At the r²SCAN level, B2 MnNi [Pm-3m] shows a density ρ of 7.57 g/cm^3, a formation energy with respect to competing phases of -65 meV per atom, a cohesive energy Ec of 4.22 eV/atom and a DOS(EF) of 0.49 per eV per atom.

According to r2SCAN+rVV10, GaSn2Bi [I-42d] has a density ρ of 6.44 g/cm^3, a formation energy with respect to competing phases of 52 meV per atom, a cohesive energy Ec of 3.08 eV/atom and a DOS(EF) of 0.09 per eV per atom.